At the r2SCAN+SOC level, C15H19ClN2OS (P-1) shows a valence-band spin splitting of 0.00 meV, a valence-band linear Rashba/Dresselhaus spin-splitting coefficient of 0.00 eV Å, a conduction band spin-splitting energy of 0.00 meV and a conduction band spin splitting parameter α_c of 0.00 eV Å.

According to r2SCAN+SOC, Ti2TeS6 (C2/m) has a valence-band spin splitting of 0.00 meV, a valence-band linear Rashba/Dresselhaus spin-splitting coefficient of 0.00 eV Å, a conduction band spin-splitting energy of 0.00 meV and a conduction band spin splitting parameter α_c of 0.00 eV Å.

At the r2SCAN+SOC level, ReSbOF10 (Cmmm) shows a valence-band spin splitting of 0.00 meV, a valence-band linear Rashba/Dresselhaus spin-splitting coefficient of 0.00 eV Å, a conduction band spin-splitting energy of 0.00 meV and a conduction band spin splitting parameter α_c of 0.00 eV Å.

According to r2SCAN+SOC, PtGa2Cl8 (C2/m) has a valence-band spin splitting of 0.00 meV, a valence-band linear Rashba/Dresselhaus spin-splitting coefficient of 0.00 eV Å, a conduction band spin-splitting energy of 0.00 meV and a conduction band spin splitting parameter α_c of 0.00 eV Å.

At the r2SCAN+SOC level, C12H9Cl4N2O2 (P-1) shows a valence-band spin splitting of 0.00 meV, a valence-band linear Rashba/Dresselhaus spin-splitting coefficient of 0.00 eV Å, a conduction band spin-splitting energy of 0.00 meV and a conduction band spin splitting parameter α_c of 0.00 eV Å.

According to r2SCAN+SOC, RaMoO4 (I41/a) has a valence-band spin splitting of 0.00 meV, a valence-band linear Rashba/Dresselhaus spin-splitting coefficient of 0.00 eV Å, a conduction band spin-splitting energy of 0.00 meV and a conduction band spin splitting parameter α_c of 0.00 eV Å.

According to r2SCAN+SOC, ordered Rb0.5K0.5Te (P-62m) has a valence-band spin splitting of 0.00 meV and a conduction band spin-splitting energy of 0.00 meV.

According to r2SCAN+SOC, HgGaCl4 (P-1) has a valence-band spin splitting of 0.00 meV, a valence-band linear Rashba/Dresselhaus spin-splitting coefficient of 0.00 eV Å, a conduction band spin-splitting energy of 0.00 meV and a conduction band spin splitting parameter α_c of 0.00 eV Å.

According to r2SCAN+SOC, Li2Sr6Cr2ON8 (P-1) has a valence-band spin splitting of 0.00 meV, a valence-band linear Rashba/Dresselhaus spin-splitting coefficient of 0.00 eV Å, a conduction band spin-splitting energy of 0.00 meV and a conduction band spin splitting parameter α_c of 0.00 eV Å.

At the r2SCAN+SOC level, NaInSiF6 (P312) shows a valence-band spin splitting of 2 meV and a conduction band spin-splitting energy of 0.00 meV.

At the r2SCAN+SOC level, bismuth magnesium titanate (P4mm) shows a valence-band spin splitting of 3 meV, a valence-band linear Rashba/Dresselhaus spin-splitting coefficient of 0.10 eV Å, a conduction band spin-splitting energy of 14 meV and a conduction band spin splitting parameter α_c of 0.40 eV Å.

At the r2SCAN+SOC level, Ba3Sb2S7 (C2/c) shows a valence-band spin splitting of 0.00 meV, a valence-band linear Rashba/Dresselhaus spin-splitting coefficient of 0.00 eV Å, a conduction band spin-splitting energy of 0.00 meV and a conduction band spin splitting parameter α_c of 0.00 eV Å.

According to r2SCAN+SOC, Tl2HgUS4 (P2/m) has a valence-band spin splitting of 0.00 meV, a valence-band linear Rashba/Dresselhaus spin-splitting coefficient of 0.00 eV Å, a conduction band spin-splitting energy of 0.00 meV and a conduction band spin splitting parameter α_c of 0.00 eV Å.

At the r2SCAN+SOC level, C18H28Br2O2 (P-1) shows a valence-band spin splitting of 0.00 meV, a valence-band linear Rashba/Dresselhaus spin-splitting coefficient of 0.00 eV Å, a conduction band spin-splitting energy of 0.00 meV and a conduction band spin splitting parameter α_c of 0.00 eV Å.

According to r2SCAN+SOC, K2C4O2S2·2H2O (P21/c) has a valence-band spin splitting of 0.00 meV, a valence-band linear Rashba/Dresselhaus spin-splitting coefficient of 0.00 eV Å, a conduction band spin-splitting energy of 0.00 meV and a conduction band spin splitting parameter α_c of 0.00 eV Å.

At the r2SCAN+SOC level, Na2CeI6 (R-3) shows a valence-band spin splitting of 0.00 meV, a valence-band linear Rashba/Dresselhaus spin-splitting coefficient of 0.00 eV Å, a conduction band spin-splitting energy of 0.00 meV and a conduction band spin splitting parameter α_c of 0.00 eV Å.

At the r2SCAN+SOC level, Y2CoRhO6 (P2_1/c) shows a valence-band spin splitting of 0.00 meV, a valence-band linear Rashba/Dresselhaus spin-splitting coefficient of 0.00 eV Å, a conduction band spin-splitting energy of 0.00 meV and a conduction band spin splitting parameter α_c of 0.00 eV Å.

At the r2SCAN+SOC level, C10H11BrO (P2_1) shows a valence-band spin splitting of 1 meV and a conduction band spin-splitting energy of 1 meV.

According to r2SCAN+SOC, K3LiZn2H8 (P-3m1) has a valence-band spin splitting of 0.00 meV, a valence-band linear Rashba/Dresselhaus spin-splitting coefficient of 0.00 eV Å, a conduction band spin-splitting energy of 0.00 meV and a conduction band spin splitting parameter α_c of 0.00 eV Å.

At the r2SCAN+SOC level, Na2PtIr2S6 (C2/m) shows a valence-band spin splitting of 0.00 meV, a valence-band linear Rashba/Dresselhaus spin-splitting coefficient of 0.00 eV Å, a conduction band spin-splitting energy of 0.00 meV and a conduction band spin splitting parameter α_c of 0.00 eV Å.

According to r2SCAN+SOC, CaPdP2O7 (Imma) has a valence-band spin splitting of 0.00 meV, a valence-band linear Rashba/Dresselhaus spin-splitting coefficient of 0.00 eV Å, a conduction band spin-splitting energy of 0.00 meV and a conduction band spin splitting parameter α_c of 0.00 eV Å.

According to r2SCAN+SOC, ordered Ba0.5Sr0.5O2 (C2/m) has a valence-band spin splitting of 0.00 meV, a valence-band linear Rashba/Dresselhaus spin-splitting coefficient of 0.00 eV Å, a conduction band spin-splitting energy of 0.00 meV and a conduction band spin splitting parameter α_c of 0.00 eV Å.

According to r2SCAN+SOC, C9H7NS (P2_12_12_1) has a valence-band spin splitting of 0.00 meV and a conduction band spin-splitting energy of 1 meV.

At the r2SCAN+SOC level, CsRa2Nb3O10 (P4/mmm) shows a valence-band spin splitting of 0.00 meV, a valence-band linear Rashba/Dresselhaus spin-splitting coefficient of 0.00 eV Å, a conduction band spin-splitting energy of 0.00 meV and a conduction band spin splitting parameter α_c of 0.00 eV Å.

At the r2SCAN+SOC level, Rb2BaCr2O8 (R-3m) shows a valence-band spin splitting of 0.00 meV, a valence-band linear Rashba/Dresselhaus spin-splitting coefficient of 0.00 eV Å, a conduction band spin-splitting energy of 0.00 meV and a conduction band spin splitting parameter α_c of 0.00 eV Å.

According to r2SCAN+SOC, Ca2AlNbO6 (P21/c) has a valence-band spin splitting of 0.00 meV, a valence-band linear Rashba/Dresselhaus spin-splitting coefficient of 0.00 eV Å, a conduction band spin-splitting energy of 0.00 meV and a conduction band spin splitting parameter α_c of 0.00 eV Å.

At the r2SCAN+SOC level, AgSb2 (P2_1/c) shows a valence-band spin splitting of 0.00 meV, a valence-band linear Rashba/Dresselhaus spin-splitting coefficient of 0.00 eV Å, a conduction band spin-splitting energy of 0.00 meV and a conduction band spin splitting parameter α_c of 0.00 eV Å.

According to r2SCAN+SOC, Cs2(OH)F (P21/m) has a valence-band spin splitting of 0.00 meV, a valence-band linear Rashba/Dresselhaus spin-splitting coefficient of 0.00 eV Å, a conduction band spin-splitting energy of 0.00 meV and a conduction band spin splitting parameter α_c of 0.00 eV Å.

At the r2SCAN+SOC level, In2ZrI6 (R-3) shows a valence-band spin splitting of 0.00 meV, a valence-band linear Rashba/Dresselhaus spin-splitting coefficient of 0.00 eV Å, a conduction band spin-splitting energy of 0.00 meV and a conduction band spin splitting parameter α_c of 0.00 eV Å.

At the r2SCAN+SOC level, ZnGeP (C2/m) shows a valence-band spin splitting of 0.00 meV, a valence-band linear Rashba/Dresselhaus spin-splitting coefficient of 0.00 eV Å, a conduction band spin-splitting energy of 0.00 meV and a conduction band spin splitting parameter α_c of 0.00 eV Å.

At the r2SCAN+SOC level, C13H10N2O6 (P-1) shows a valence-band spin splitting of 0.00 meV, a valence-band linear Rashba/Dresselhaus spin-splitting coefficient of 0.00 eV Å, a conduction band spin-splitting energy of 0.00 meV and a conduction band spin splitting parameter α_c of 0.00 eV Å.

At the r2SCAN+SOC level, RbBeVO4 (Pna2_1) shows a valence-band spin splitting of 0.00 meV and a conduction band spin-splitting energy of 0.00 meV.